{"compound": "Cu3TlS2", "space_group": "P-3m1, #164", "method": "r²SCAN+rVV10", "average volume per atom [Å3/atom]": 22.0}